First-principles data

At the r²SCAN+D3(BJ)-ATM level, a sheet of ThOI2 (#160) (1L) shows an electron affinity χ of 4.1 eV. At the r2SCAN level, a neutral vacant Ga site (VGa) (site 3 of 7) in Ga7As4Sb3 (#8) (28-atom supercell) shows a mean outward NN displacement Δr around the defect of -0.337 Å and a largest displacement magnitude among host-lattice atoms of 0.819 Å. At the vdW-DF-cx level, a neutral vacant Ga site (VGa) (site 3 of 4) in AlGa2PSb2 (#1) (36-atom simulation cell, with respect to the elemental phases) (remark: doubtful: it includes the strain energy of another functional's geometry) shows an E_form of 2.1 eV. At the PBEsol level, a (110) film of NbTaSi (film thickness ca. 9 Å, Miller indices {112} in the underlying tetragonal lattice, Hf substitution at the outermost Ta positions) shows an E_vac − E_F of 3.7 eV. At the HLE17 level, the (10-10) surface plane of VMoC2 (#164) (7.4 Å thick) shows an electronic density of states near the Fermi level (within about 0.2 eV) of 0.760 states/eV per atom. According to PBEsol, the (100) surface of CoPTe (Pmn21) (7.2 Å film) has an E_vac − E_F of 4.8 eV. At the PBEsol level, In2Al2PSb3 (Cmm2) shows an enthalpy of formation of -0.1 eV atom⁻¹. At the r2SCAN level, the (110) surface plane of SnNiRh2 (#225) (6.5 Å thick) shows a net magnetic moment μ of 0.4 μ_B/atom. At the PBEsol+U level, U3O8 (#65) (remark: doubtful) shows an electronic density of states near the Fermi level (within about 0.4 eV) of 0.256 states/eV per atom and a spin polarisation near the Fermi level of 90.99 %. At the vdW-DF2 level, Sc2Zn2Sn (C2/m) shows an electronic density of states near the Fermi level (within about 0.4 eV) of 0.765 states/eV per atom. At the r²SCAN+D3(BJ) level, Ta3Te2Se4 (#8) shows a crystallographic density D_x of 8.629 g/cc, a ⟨d_NN⟩ of 2.597 Å, a length of lattice vector a of 14.27 Å, a b of 3.514 Å, a unit-cell parameter c of 9.251 Å and a conventional unit cell angle β of 112.5 °. According to rev-vdW-DF2, the (11-20) surface plane of Sn2Pt4YCa (#187) (6.8 Å thick) (remark: doubtful) has an electronic density of states near the Fermi level (within about 0.2 eV) of 0.540 states/eV per atom.